film of cubic GaSb(110) on monoclinic BiSe2(100) by r2SCAN+rVV10 with HSE06 band edges => barrier height for holes going from GaSb to BiSe2 0.46 eV, barrier height for electrons going from BiSe2 to GaSb 0.37 eV
C2/m BiSe2(10-1) on P42/nmc Zn3P2(101) by r2SCAN+rVV10 with HSE06 band edges => barrier height for holes going from BiSe2 to Zn3P2 -0.13 eV, barrier height for electrons going from Zn3P2 to BiSe2 -0.60 eV
film of orthorhombic CdP2(100) on cubic PbTe(100) by r2SCAN+rVV10 with HSE06 band edges (remark: this method missed its lab check) => barrier height for holes going from CdP2 to PbTe -0.19 eV, barrier height for electrons going from PbTe to CdP2 1.71 eV
film of tetragonal BaS3(001) on tetragonal SnO2(100) by r2SCAN+rVV10 with HSE06 band edges => barrier height for holes going from BaS3 to SnO2 1.97 eV, barrier height for electrons going from SnO2 to BaS3 1.57 eV
film of tetragonal ZnSnP2(110) on tetragonal HgCdTe2(100) [zincblende (110)] by r2SCAN+rVV10 with HSE06 band edges (remark: this method missed its lab check) => barrier height for holes going from ZnSnP2 to HgCdTe2 -0.08 eV
film of rhombohedral Ge4As2Te7(0001) on trigonal Pd3P2S8(0001) by r2SCAN+rVV10 with HSE06 band edges => barrier height for holes going from Ge4As2Te7 to Pd3P2S8 1.98 eV, barrier height for electrons going from Pd3P2S8 to Ge4As2Te7 -0.42 eV
film of tetragonal CdGeAs2(101) on tetragonal AgInS2(101), coincidence cell 2 by HSE (remark: this method missed its lab check) => barrier height for holes going from CdGeAs2 to AgInS2 0.31 eV, barrier height for electrons going from AgInS2 to CdGeAs2 -0.69 eV
film of cubic C(100) on tetragonal LaOF(001) by r2SCAN+rVV10 with HSE06 band edges => barrier height for holes going from C to LaOF 1.72 eV, barrier height for electrons going from LaOF to C 0.64 eV
film of rhombohedral LaAlO3(01-12) on orthorhombic Ta3I7(001) by r2SCAN+rVV10 with HSE06 band edges => barrier height for holes going from LaAlO3 to Ta3I7 -0.23 eV, barrier height for electrons going from Ta3I7 to LaAlO3 3.81 eV
P-4m2 AlGaAs2(001) [zincblende (100)] on I4mm Pb2ZrTiO6(110) [perovskite (100)] by r2SCAN+rVV10 with HSE06 band edges => barrier height for holes going from AlGaAs2 to Pb2ZrTiO6 2.37 eV, barrier height for electrons going from Pb2ZrTiO6 to AlGaAs2 1.01 eV
P-3m1 La2O2S(0001) on Pnnm FeSe2(010) by r2SCAN+rVV10 with HSE06 band edges => barrier height for holes going from La2O2S to FeSe2 -1.15 eV, barrier height for electrons going from FeSe2 to La2O2S 1.38 eV
film of tetragonal CuAlSe2(110) on cubic PbSe(110) by r2SCAN+rVV10 with HSE06 band edges (remark: this method missed its lab check) => barrier height for holes going from CuAlSe2 to PbSe -0.18 eV, barrier height for electrons going from PbSe to CuAlSe2 1.98 eV